surface reaction AlH<sub>3</sub>Br* + TiBr<sub>3</sub>* → TiHBr<sub>3</sub>* + AlH<sub>2</sub>Br* on the Al-terminated γ-TiAl(110) surface | harmonic transition-state theory on RPBE//rev-vdW-DF2 (remark: a bond is so stretched that an adsorbate may be little more than its pieces; further bonds break past the saddle) | common logarithm of the rate constant of the back reaction in s⁻¹ per site, at 300 °C and unit coverages 9.9
the reaction SiH3I* → SiH2I* + H* on Ni-terminated δ-Ni2Si(100) (axes b < a < c) | harmonic transition-state theory on RPBE//rev-vdW-DF2 (remark: a pose with a barely broken bond is lower; it probably has a faster way to split) | common logarithm of the rate constant of the back reaction in s⁻¹ per site, at 300 °C and unit coverages 10.5
the reaction Mo((CH3)3CN)* + O* → Mo(CH3C(CH2)(CH3)N)* + OH* on Mo(110) | harmonic transition-state theory on RPBE//rev-vdW-DF2 (remark: the barrier may be far too high, as the path may not begin at the reactant's lowest pose) | common logarithm of the rate constant of the back reaction in s⁻¹ per site, at 300 °C and unit coverages 5.3
*RuH(PF<sub>2</sub>)<sub>2</sub>(PF<sub>3</sub>)<sub>2</sub> → *Ru(PF<sub>2</sub>)<sub>2</sub>(PF<sub>3</sub>)<sub>2</sub> + *H over Ru(0001) | harmonic transition-state theory on r²SCAN+rVV10//rev-vdW-DF2 (remark: the same calculation in rev-vdW-DF2 missed its lab check on barriers) | common logarithm of the rate constant of the back reaction in s⁻¹ per site, at 300 °C and unit coverages 10.9
reaction Al(hfac)I* → AlI* + hfac* on Al-terminated θ-CuAl2(001), hfac: hexafluoroacetylacetonate | harmonic transition-state theory on RPBE//rev-vdW-DF2 (remark: the surface itself rearranges; the saddle has no imaginary mode on a rigid slab) | common logarithm of the rate constant of the back reaction in s⁻¹ per site, at 300 °C and unit coverages 7.3
loss of SiCl from cyclo[C(CH<sub>3</sub>)(SiCl)CHCHCHCH](a) to give MeCp(a) + SiCl(a) on PtSi (Si-terminated (011) surface, cell edges b < a < c) | harmonic transition-state theory on r²SCAN+rVV10//rev-vdW-DF2 (remark: the same calculation in rev-vdW-DF2 missed its lab check on barriers; no saddle, as the path falls straight to the products) | common logarithm of the rate constant of the back reaction in s⁻¹ per site, at 300 °C and unit coverages 5.6
splitting of chemisorbed HF into fluorine and hydrogen adatoms on Ir(111) pre-covered by fluorine at 7.8 atoms/nm², 1.03 nm² cell | harmonic transition-state theory on optB88-vdW//rev-vdW-DF2 (remark: the same calculation in rev-vdW-DF2 missed its lab check on clean surfaces' barriers; only an estimate, as no saddle converged; may be too fast, as any rise to the separated fragments isn't counted; a reactant or product has no intact minimum) | common logarithm of the rate constant of the back reaction in s⁻¹ per site, at 300 °C and unit coverages 8.0
reaction MoCp2(NH)* → MoCp(NH)* + (Cp)* on Mo/N-terminated β-Mo2N(001) | harmonic transition-state theory on rev-vdW-DF2 (remark: this method missed its lab check on barriers; the barrier may be far too high, as the path may not begin at the reactant's lowest pose) | common logarithm of the rate constant of the back reaction in s⁻¹ per site, at 300 °C and unit coverages -0.3
surface decomposition of CH<sub>3</sub>C* to CH<sub>2</sub>C* + H* on the Si termination of tetragonal-phase WSi<sub>2</sub>(112) | harmonic transition-state theory on optB88-vdW//rev-vdW-DF2 (remark: the same calculation in rev-vdW-DF2 missed its lab check on barriers; the surface itself rearranges) | common logarithm of the rate constant of the back reaction in s⁻¹ per site, at 300 °C and unit coverages 4.1
the reaction C2H4* → 2 CH2* on Si/Ti-terminated Ti5Si3(0001) | harmonic transition-state theory on optB88-vdW//rev-vdW-DF2 (remark: the same calculation in rev-vdW-DF2 missed its lab check on barriers; its magnetic state may differ from rev-vdW-DF2's; the program warned about an electronic state) | common logarithm of the rate constant of the back reaction in s⁻¹ per site, at 300 °C and unit coverages -3.0
SiCl<sub>3</sub>CH<sub>3</sub>* -> SiCl<sub>2</sub>CH<sub>3</sub>* + Cl* on RhSi(011) with the MnP structure, Si-terminated, in the b < a < c setting | harmonic transition-state theory on RPBE//rev-vdW-DF2 | common logarithm of the rate constant of the back reaction in s⁻¹ per site, at 300 °C and unit coverages -4.5 | log10 of the reaction probability per gas-surface collision at 300 °C -16.9
the reaction Al(C2H5)3I* → Al(C2H5)2I* + C2H5* on Al/Sc-terminated Al3Sc(111) | harmonic transition-state theory on RPBE//rev-vdW-DF2 (remark: an adsorbate has partly split; no saddle, as the path falls straight to the products) | common logarithm of the rate constant of the back reaction in s⁻¹ per site, at 300 °C and unit coverages 4.5